First-principles data

r2SCANh predicts that rhombohedral NaLa2SbO6 (space group #148) has a net magnetization of 0.00 μ_B/atom.
r2SCAN+rVV10 gives monoclinic Mg2CdAs2 (space group #6) an E_form of -0.53 eV per atom.